DFT results

## the gas-phase insertion CrO2Cl2 + SiCl2 → CrO2(SiCl3)Cl
ωB97X-D3(BJ) results
Cr-Cl distance (reacting bond in the first reactant): 2.11 Å
Cr-Cl Mayer bond order (reacting bond in the first reactant): 1.05
Hirshfeld charge on the Cr in the first reactant: 0.70 e